Simulation summary

amorphous Ga2O3, O atom (bonded to 2 Ga; to 3 Ga without the defect; 3.68 Å from the defect) at an O vacancy (charge 0; the missing O was bonded to 3 Ga; nearest metals Ga at 1.4 Å, Ga at 1.5 Å, Ga at 2.3 Å, Ga at 3.3 Å and Ga at 3.3 Å) by DFT (r2SCAN) (remark: such values missed their lab check; a learned potential made the glass) -> C_Q(¹⁷O) -4.93 MHz, quadrupolar asymmetry parameter ηQ 0.83
non-crystalline In–Ga–Zn oxide with [In]:[Ga]:[Zn] = 5:1:3, O atom (bonded to 3 In and 1 Zn; to 2 In and 1 Zn without the defect; 2.82 Å from the defect) at an O vacancy holding two H (charge +2; as one H on metal and a hydroxyl; the missing O was bonded to 2 In and 2 Zn; nearest metals In at 1.9 Å, Zn at 2.1 Å, Zn at 2.2 Å, In at 2.6 Å and Zn at 3.7 Å) by DFT (r2SCAN) (remark: such values missed their lab check; a learned potential made the glass; the sign means little, as η is near 1) -> C_Q(¹⁷O) 2.38 MHz, quadrupolar asymmetry parameter ηQ 0.90
amorphous oxide of In and Zn in the atomic ratio 1:1, O atom (bonded to 2 In and 2 Zn; 3.56 Å from the defect) (the lower in coupling of 2 such) at an O vacancy (charge +2; the missing O was bonded to 1 In and 2 Zn; nearest metals Zn at 2.0 Å, Zn at 2.1 Å, In at 2.2 Å, Zn at 3.4 Å and Zn at 3.6 Å) by HSE06 on r²SCAN geometries (remark: such values missed their lab check; a learned potential made the glass; the sign means little, as η is near 1) -> C_Q(¹⁷O) -1.36 MHz
amorphous In-Zn oxide (In:Zn = 2:1), O atom (bonded to 2 In and 2 Zn; 3.80 Å from the defect) at interstitial H (charge -1; as a hydroxyl; nearest metals Zn at 2.1 Å, Zn at 2.4 Å, In at 2.7 Å, In at 2.8 Å and In at 2.9 Å) by DFT (r2SCAN) (remark: such values missed their lab check; a learned potential made the glass; it may ionize in a larger cell; metals trap two of the electrons, and in HSE06 such forms are almost never as stable as charge +1) -> C_Q(¹⁷O) 2.11 MHz, quadrupolar asymmetry parameter ηQ 0.62
amorphous oxide of Ga and Zn in the atomic ratio 1:1, O atom (bonded to 2 Ga and 1 Zn at 1.85 to 1.99 Å), pristine, quenched model 5 by DFT (r2SCAN) (remark: such values missed their lab check; a learned potential made the glass) -> C_Q(¹⁷O) 5.06 MHz, quadrupolar asymmetry parameter ηQ 0.58
amorphous oxide of Ga and Zn in the atomic ratio 5:1, O atom (bonded to 2 Ga and 1 Zn; 3.58 Å from the defect) at interstitial H (charge +1; as a hydroxyl; nearest metals Ga at 2.3 Å, Ga at 2.8 Å, Ga at 2.9 Å, Zn at 2.9 Å and Ga at 3.1 Å) by LAK on r²SCAN geometries (remark: such values missed their lab check; a learned potential made the glass) -> C_Q(¹⁷O) 4.96 MHz
non-crystalline In–Ga–Zn oxide with [In]:[Ga]:[Zn] = 1:3:6, O atom (bonded to 2 Ga and 1 Zn; 2.68 Å from the defect) at an O vacancy holding two H (charge +2; as one H on metal and a hydroxyl; the missing O was bonded to 2 Ga and 1 Zn; nearest metals Ga at 1.8 Å, Ga at 1.9 Å, Zn at 2.6 Å, Zn at 3.2 Å and Ga at 3.4 Å) by HSE06 on r²SCAN geometries (remark: such values missed their lab check; a learned potential made the glass) -> C_Q(¹⁷O) 6.16 MHz
amorphous In2O3, O atom (bonded to 4 In; 2.73 Å from the defect) at an O vacancy holding two H (charge 0; as two H on metals; the missing O was bonded to 4 In; nearest metals In at 2.0 Å, In at 2.2 Å, In at 2.3 Å, In at 2.4 Å and In at 3.3 Å) by DFT (r2SCAN) (remark: such values missed their lab check; a learned potential made the glass) -> C_Q(¹⁷O) 1.33 MHz, quadrupolar asymmetry parameter ηQ 0.66
amorphous In-Ga-Zn oxide (In:Ga:Zn = 5:1:6), O atom (bonded to 1 Ga and 3 Zn; 3.63 Å from the defect) at interstitial H (charge -1; as H on metal; nearest metals Zn at 1.6 Å, Zn at 1.7 Å, In at 3.1 Å, In at 3.4 Å and Zn at 3.4 Å) by LAK on r²SCAN geometries (remark: such values missed their lab check; a learned potential made the glass; usually not the lowest form at this charge; includes a lasting rearrangement of the glass) -> C_Q(¹⁷O) -2.70 MHz
non-crystalline In–Ga–Zn oxide with [In]:[Ga]:[Zn] = 2:3:1, O atom (bonded to 2 In and 1 Ga at 1.86 to 2.14 Å), pristine, quenched model 6 by HSE06 on r²SCAN geometries (remark: such values missed their lab check; a learned potential made the glass) -> C_Q(¹⁷O) 5.35 MHz
non-crystalline In–Ga–Zn oxide with [In]:[Ga]:[Zn] = 10:1:1, O atom (bonded to 3 In and 1 Ga; 3.20 Å from the defect) at an O vacancy holding one H (charge +1; as H on metal; the missing O was bonded to 2 In and 1 Ga; nearest metals In at 1.8 Å, In at 2.2 Å, Ga at 2.8 Å, In at 3.2 Å and In at 3.6 Å) by HSE06 on r²SCAN geometries (remark: such values missed their lab check; a learned potential made the glass; the sign means little, as η is near 1) -> C_Q(¹⁷O) 4.43 MHz
amorphous Ga-Zn oxide (Ga:Zn = 1:5), O atom (bonded to 1 Ga and 3 Zn; 3.08 Å from the defect) at an O vacancy (charge 0; the missing O was bonded to 4 Zn; nearest metals Zn at 1.5 Å, Zn at 1.8 Å, Zn at 1.9 Å, Zn at 2.5 Å and Zn at 3.3 Å) by HSE06 on r²SCAN geometries (remark: such values missed their lab check; a learned potential made the glass) -> C_Q(¹⁷O) -3.20 MHz
amorphous oxide of Ga and Zn in the atomic ratio 1:2, O atom (bonded to 1 Ga and 3 Zn; 3.34 Å from the defect) at interstitial H (charge +1; as a hydroxyl; nearest metals Zn at 2.5 Å, Ga at 2.5 Å, Zn at 2.6 Å, Zn at 2.9 Å and Zn at 3.1 Å) by LAK on r²SCAN geometries (remark: such values missed their lab check; a learned potential made the glass) -> C_Q(¹⁷O) -2.49 MHz
non-crystalline In–Ga–Zn oxide with [In]:[Ga]:[Zn] = 2:1:1, O atom (bonded to 3 In and 1 Ga; 3.56 Å from the defect) at an O vacancy with one H 2.6 Å away (charge -1; as H on metal; the missing O was bonded to 3 In; the metals nearest to the vacant site are In at 1.7 Å, In at 1.8 Å, In at 2.3 Å, In at 3.1 Å and Ga at 3.4 Å) by LAK on r²SCAN geometries (remark: such values missed their lab check; a learned potential made the glass; it may ionize in a larger cell; metals trap two of the electrons, and in HSE06 such forms are almost never as stable as charge +1) -> C_Q(¹⁷O) 1.92 MHz
amorphous In-Ga-Zn oxide (In:Ga:Zn = 3:2:1), O atom (bonded to 1 In, 1 Ga and 1 Zn; 3.31 Å from the defect) at interstitial H (charge -1; as H on metal; nearest metals Zn at 1.7 Å, In at 2.0 Å, Ga at 3.0 Å, In at 3.3 Å and Zn at 3.4 Å) by HSE06 on r²SCAN geometries (remark: such values missed their lab check; a learned potential made the glass; usually not the lowest form at this charge; includes a lasting rearrangement of the glass) -> C_Q(¹⁷O) 5.38 MHz
non-crystalline In–Ga–Zn oxide with [In]:[Ga]:[Zn] = 1:4:1, O atom (bonded to 1 In and 2 Ga at 1.93 to 2.14 Å), pristine, quenched model 5 by HSE06 on r²SCAN geometries (remark: such values missed their lab check; a learned potential made the glass) -> C_Q(¹⁷O) 5.89 MHz
amorphous oxide of In and Zn in the atomic ratio 1:2, O atom (of a hydroxyl; neighbours Zn at 1.92 Å (which has 4 O), Zn at 2.02 Å (4 O), In at 2.34 Å (6 O); H at 1.031 Å; 1.03 Å from the defect) at interstitial H (charge +1; as a hydroxyl; nearest metals Zn at 2.3 Å, Zn at 2.4 Å, Zn at 2.5 Å, In at 2.6 Å and Zn at 2.7 Å) by DFT (r2SCAN) (remark: such values missed their lab check; a learned potential made the glass; includes a lasting rearrangement of the glass) -> C_Q(¹⁷O) -2.27 MHz, quadrupolar asymmetry parameter ηQ 0.62
amorphous oxide of In and Ga in the atomic ratio 1:5, O atom (bonded to 3 Ga at 1.82 to 1.92 Å) (the lower in coupling of 2 such), pristine, quenched model 8 by HSE06 on r²SCAN geometries (remark: such values missed their lab check; a learned potential made the glass) -> C_Q(¹⁷O) 5.08 MHz
non-crystalline In–Ga–Zn oxide with [In]:[Ga]:[Zn] = 2:1:3, O atom (bonded to 2 In and 2 Zn; 2.55 Å from the defect) at interstitial H (charge -1; as H on metal; nearest metals Ga at 1.6 Å, In at 1.9 Å, Zn at 2.7 Å, Zn at 3.0 Å and Ga at 3.2 Å) by HSE06 on r²SCAN geometries (remark: such values missed their lab check; a learned potential made the glass; usually not the lowest form at this charge) -> C_Q(¹⁷O) 2.60 MHz
amorphous oxide of In and Ga in the atomic ratio 1:2, O atom (of a hydroxyl; neighbours Ga at 1.92 Å (which has 5 O), In at 2.10 Å (5 O); H at 0.971 Å; 0.97 Å from the defect) at interstitial H (charge +1; as a hydroxyl; nearest metals Ga at 2.4 Å, In at 2.6 Å, Ga at 3.1 Å, Ga at 3.2 Å and In at 3.2 Å) by LAK on r²SCAN geometries (remark: such values missed their lab check; a learned potential made the glass; includes a lasting rearrangement of the glass) -> C_Q(¹⁷O) 7.53 MHz, quadrupolar asymmetry parameter ηQ 0.62
amorphous In-Zn oxide (In:Zn = 5:1), O atom (bonded to 3 In and 1 Zn at 2.05 to 2.34 Å), defect-free, quenched sample 5 by HSE06 on r²SCAN geometries (remark: such values missed their lab check; a learned potential made the glass) -> C_Q(¹⁷O) 3.66 MHz
a-InGaZnO4 cooled at a rate of 3 × 10¹² K/s, O atom (bonded to 2 In and 1 Ga; 3.99 Å from the defect) at an O vacancy with one H 3.7 Å away (charge -1; as H on metal; the missing O was bonded to 1 In, 1 Ga and 2 Zn; the metals nearest to the vacant site are Ga at 1.2 Å, Ga at 1.7 Å, Ga at 2.8 Å, Zn at 3.0 Å and In at 3.3 Å) by LAK on r²SCAN geometries (remark: such values missed their lab check; a learned potential made the glass; it may ionize in a larger cell; metals trap two of the electrons, and in HSE06 such forms are almost never as stable as charge +1) -> C_Q(¹⁷O) 4.35 MHz
amorphous In-Zn oxide (In:Zn = 1:5), O atom (bonded to 4 Zn; 3.02 Å from the defect) at an O vacancy (charge +2; the missing O was bonded to 2 In and 2 Zn; nearest metals Zn at 2.3 Å, Zn at 2.4 Å, In at 2.4 Å, In at 2.7 Å and Zn at 2.9 Å) by DFT (r2SCAN) (remark: such values missed their lab check; a learned potential made the glass) -> C_Q(¹⁷O) 5.36 MHz, quadrupolar asymmetry parameter ηQ 0.25
non-crystalline In–Ga–Zn oxide with [In]:[Ga]:[Zn] = 3:1:2, O atom (bonded to 2 In and 1 Ga; 2.58 Å from the defect) at an O vacancy holding two H (charge 0; as two H on metals; the missing O was bonded to 2 In, 1 Ga and 1 Zn; nearest metals In at 2.0 Å, In at 2.2 Å, Ga at 2.3 Å, Zn at 2.8 Å and Ga at 3.3 Å) by DFT (r2SCAN) (remark: such values missed their lab check; a learned potential made the glass; includes a lasting rearrangement of the glass) -> C_Q(¹⁷O) 5.10 MHz, quadrupolar asymmetry parameter ηQ 0.52